Calculated properties

compound	space group	theory	remark	electron effective mass [m_e]
monoclinic Ag₂Ga₂Te₃S	C2, monoclinic	DFT-LDA	doubtful: the gap is so narrow that the bands may be inverted	0.04
tetragonal Cs₂TaSBr₅	I4mm, tetragonal	rev-vdW-DF2	-	1.31
monoclinic Mn₂F₃I	Cm, monoclinic	rVV10	not the ground state	2.33
trigonal Ca₂SnS₃	P3̄m1, trigonal	r2SCAN meta-GGA	-	0.36
rhombohedral Al₅As₄Sb	R3m, rhombohedral	r2SCAN meta-GGA	-	0.33
triclinic LaLu₃S₈	P1, triclinic	rev-vdW-DF2	-	0.43
orthorhombic CdAlAsO	Pca2₁, orthorhombic	optPBE-vdW	-	0.10
rhombohedral CaPbF₆	R3̄, rhombohedral	MGGAC	-	0.68
SnAs2O6F2	P-3m1	DFT (PBEsol)	-	0.42
tetragonal MgGa₂Se₄	P4̄2m, tetragonal	HSE06 hybrid DFT	-	0.18
Fr3LuF6	I4/m	r2SCAN meta-GGA	-	0.40
rhombohedral In₂Al₅As₄P₃	R3m, rhombohedral	DFT (PBEsol)	-	0.35
orthorhombic BeCdZn₂Se₄	Pmm2, orthorhombic	r2SCAN meta-GGA	-	0.15
trigonal Ba₃S₂Se	P3̄m1, trigonal	MS-B86bl	-	0.46
Sr2AgSb	R-3m	r2SCAN meta-GGA	doubtful: the gap is so narrow that the bands may be inverted	0.16
KAgPtF6	P312	DFT (PBEsol)	doubtful	5.11
MgZn4S3Te2	Imm2	r2SCAN meta-GGA	-	0.19
AlPOSe3	P1	r2SCAN+D3(BJ)	doubtful	0.81
monoclinic NaAg₃Sr₂S₄	Cm, monoclinic	DFT (PBEsol)	-	0.18
monoclinic BaPb₂Br₅Cl	Cm, monoclinic	DFT (PBEsol)	-	0.73
Al6As5N	P31m	r2SCAN meta-GGA	-	0.17
tetragonal NaBaAgSnSe₄	I4̄, tetragonal	r2SCAN+rVV10	-	0.25
rhombohedral TiSHI	R3m, rhombohedral	DFT-LDA	-	1.12
Cd5S2SeTe2	I-4m2	HLE17	-	0.15